Crystal  Space group  System  Theory  Result
LuTa4Re3Os2  P4/mmm  -  DFT-r2SCAN  formation energy -0.47 eV per atom
Ni5ZnGe3  P63/mcm  (11-22) surface, no spin  DFT-r2SCAN  surface energy 1.06 J/m²
Cu2CaO4  I4_1/a  (211)-oriented surface  DFT-r2SCAN  surface energy 1.39 J/m²
NaLi2Gd2AlSi2O8F4  Ibca  -  DFT-HSE06  calculated band gap 6.23 eV
Cs2PtTe3  Cmcm  -  r²SCAN+rVV10  formation energy -0.86 eV per atom
IrFe3Sc2  R-3m  -  DFT-r2SCAN  net magnetic moment 1.10 μB per atom
KAlTe2  C2/c  against: water  G₀W₀@r²SCAN  calculated band gap by G0W0 3.67 eV
Cd2I3  P-3m1  neutral Cd vacancy  r²SCAN+rVV10  change of the net moment by a vacancy 0.00 μB